We ran rSCAN on Sn₄PbGe₅ (R3m, rhombohedral) and found that its N(E) within ~0.2 eV of EF is 0.094 states/eV per atom.
We ran r2SCAN on Ti₃CN₂ (P-3m1, trigonal) and found that its N(E) within ~0.2 eV of EF is 0.378 states/eV per atom.
We ran PBE on CuZnO₂ (P-4m2, tetragonal) (external pressure of 4 GPa) and found that its N(E) within ~0.2 eV of EF is 0.878 states/eV per atom and its Fermi velocity averaged over the Fermi surface is 1.686 10⁵ m/s.
When B2 rhodium aluminide (Pm-3m, cubic) is calculated with LDA, the N(E) within ~0.2 eV of EF is 0.265 states/eV per atom, the Fermi velocity averaged over the Fermi surface is 5.742 10⁵ m/s, the shear modulus (VRH average) is 99.44 GPa, the Young's modulus E in the Hill approximation is 259.6 GPa, the elastic tensor component C11 is 323.4 GPa and the elastic tensor component C12 is 171.7 GPa.
We ran PBE on HfZr₂V₂N₅ (R-3m, rhombohedral) ((11-20) plane strained biaxially by +4.5%, remaining dimensions unchanged) and found that its N(E) within ~0.2 eV of EF is 0.575 states/eV per atom.
We ran PBEsol on CrTa (Cmmm, orthorhombic) and found that its N(E) within ~0.2 eV of EF is 0.835 states/eV per atom, its Fermi velocity averaged over the Fermi surface is 5.254 10⁵ m/s, its shear modulus (VRH average) is 79.75 GPa, its Young's modulus E in the Hill approximation is 214.6 GPa, its Voigt-Reuss-Hill Poisson ratio ν_VRH is 0.346 and its polycrystalline longitudinal sound velocity is 5.043 km s⁻¹.
When Ni4GeSi3 (Pm) (+1% biaxial strain in the (001) plane) is calculated with r2SCAN, the N(E) within ~0.2 eV of EF is 0.253 states/eV per atom.
When Ti₂CSi (R-3m, rhombohedral) (external pressure of 2 GPa) is calculated with r2SCAN, the N(E) within ~0.2 eV of EF is 0.435 states/eV per atom and the Fermi velocity averaged over the Fermi surface is 4.252 10⁵ m/s.